DFT (r2SCAN) gives a (110) slab of Ca5AuZn4 [P4/mmm] (7.6-Å-thick slab) a mean distance to the nearest neighbour of 3.061 Å, a distance between the film's outermost nuclei of 5.221 Å and a shortest distance between two atoms of 2.971 Å.

r2SCAN+D3(BJ)-ATM predicts that the (001) surface of V2TiO5 [Cmcm] (14.6 Å film) has an electron affinity of 3.75 eV.

hybrid DFT (HSE06) predicts that Se8TeO3 [C2] (remark: doubtful) has an onset of strong absorption (10 per μm) of 2.009 eV.

MS-PBEl predicts that HfScNi2Al10 [I4/mmm] (remark: doubtful: it includes the strain energy of another functional's geometry) has an energy of mixing from HfNiAl5 and ScNiAl5 in the P4/mmm structure of 0.262 meV/atom.

DFT (PBEsol) predicts that a (110)-cut slab of Zr3Fe2Cu (approximately 9 Å thick, with Zn on the outermost Cu sites) has a mean distance to the nearest neighbour of 2.597 Å, a height between the outermost atoms of 6.790 Å and a distance from a replaced site to the nearest atom of the rest of the film of 2.802 Å.

DFT (r2SCAN) gives substitutional Al on the Zn site (Al_{Zn}) (site 2 of 2) in CdZn2S3 [P63mc] (substitution level 1/16) a lattice constant a of 3.919 Å, a lattice constant c of 19.51 Å, a mean distance from the doped site to its 4 nearest neighbours of 2.316 Å and a change in volume per atom of 0.959 %.

AM05 predicts that strontium pyroantimonate [Cmcm] (remark: doubtful: it includes the strain energy of another functional's geometry) has an energy of formation of -1.91 eV per atom.

DFT (r2SCAN) predicts that TaNi6Cu5 [P2/m] has a lattice constant a of 4.274 Å, a lattice constant b of 5.213 Å and a lattice constant c of 6.157 Å.

DFT (r2SCAN) predicts that a (100) slab of VPd2NiGe2 [P21/m] (12.4-Å-thick slab) has a density of states within about 0.2 eV of the Fermi level of 0.650 states/eV per atom.

SevenNet-l3i5 (machine-learned potential) predicts that CuNi3Sn2Sb [Cm] has a volume of 17.0 Å³ per atom.

PBEsol+DMFT gives Ge substituting for As (site 3 of 3) in La2Rh3NiAs4 [P-4m2] (12.5% Ge) a largest lasting moment of a d shell in the paramagnet of 0.123 μB and a largest instantaneous moment of a d shell of 1.188 μB.

DFT (r2SCAN) gives LaNi2PN [Cmcm] a volume of 13.7 Å³ per atom.

DFT (LDA) gives an atomically thin sheet of Ni5GeS2 [I4/mmm] (thickness 1 layer) a density of states within about 0.2 eV of the Fermi level of 0.628 states/eV per atom.

SevenNet-0 (machine-learned potential) predicts that the neutral O self-interstitial (O_{i}) in MgZnIn4O8 [R3m] (28 atoms per supercell, pure elements as reference) has a defect formation energy of 1.56 eV.

MEAM (force field) predicts that a (100) slab of Co5Pt4 [I4/mmm] (7.8-Å-thick slab) has a surface energy of 2.18 J/m².

DFT (LDA) gives Na4SiCN4 [C2/m] an energy of formation of -0.55 eV per atom.

r2SCAN+SOC gives a (010) slab of BaPd2Al5 [Immm] (11.0-Å-thick slab) a density of states within about 0.2 eV of the Fermi level of 0.404 states/eV per atom.

hybrid DFT (HSE06) gives the (110) surface of ThSi2-type YSi2 [I41/amd] (11.1 Å film) (remark: doubtful: it includes the strain energy of another functional's geometry) a surface energy of 0.74 J/m².

PBEsol+SOC gives substitutional Ga on the Cd site (Ga_{Cd}) in α-UCdO4 (substitution level 1/4) (remark: doubtful: the moment doesn't fit the electron count, so bands are partly filled on this k-mesh) a net spin moment of the cell of 0.771 μB, a largest spin moment on one atom of 0.237 μB and a largest orbital moment on one atom, in size of 0.395 μB.

r2SCAN+SOC predicts that Pt5GeP [P4/mmm] has a density of states within about 0.4 eV of the Fermi level of 0.431 states/eV per atom.

hybrid DFT (HSE06) predicts that Mg substituting for Al in Nb2AlC MAX phase [P63/mmc] (1 in 8) has a substitution energy of 1.10 eV.

r2SCAN+D3(BJ)-ATM gives an atomically thin sheet of Hf2ZrTaS8 [C2/m] (thickness 1 layer) a work function of 5.26 eV.

DFT (LDA) predicts that SrPd2InSi [P4/nmm] has a density of states within about 0.4 eV of the Fermi level of 0.531 states/eV per atom.

r2SCAN+rVV10 gives HfSn3S4Se4 [P3m1] a calculated widest gap near the Fermi level of 0.901 eV and a calculated gap between filled and empty levels of 0.901 eV.

hybrid DFT (HSE06) predicts that Hf3Cu2Al7 [C2/m] has a density of states within about 0.4 eV of the Fermi level of 0.287 states/eV per atom.

DFT (PBEsol) gives substitutional Sb on the Zn site (Sb_{Zn}) in BeZnS2 [Pna21] (substitution level 1/8) a net spin moment of the cell of 1 μB and a largest spin moment on one atom of 0.296 μB.

DFT (r2SCAN) predicts that IrRh2Co2Ni3 [Fmmm] has an energy of formation of 0.00 eV per atom.

hybrid DFT (HSE06) gives BaPdN [P42/mmc] a density of states within about 0.4 eV of the Fermi level of 0.355 states/eV per atom.

hybrid DFT (HSE06) predicts that the (110) surface of KNa2Sb [Fm-3m] (5.4 Å film) has a calculated band gap of 0.79 eV. In the lab, KNa2Sb (cubic, Fm-3m) shows a band gap of 1.0 eV (p-type photocathode).

hybrid DFT (HSE06) predicts that a neutral Al-on-In antisite (site 4 of 4) in In2AlPSb2 [P3m1] (48-atom cell) has a calculated gap between filled and empty levels of 0.090 eV.

DFT (PBEsol) predicts that Cu2Al2Se3Te [C2] has an energy of formation of -0.51 eV per atom.

DFT (LDA) predicts that a (111)-cut slab of Ti3Ga (approximately 9 Å thick, with Au on the outermost Ga sites) (remark: doubtful) has a work function of 4.56 eV.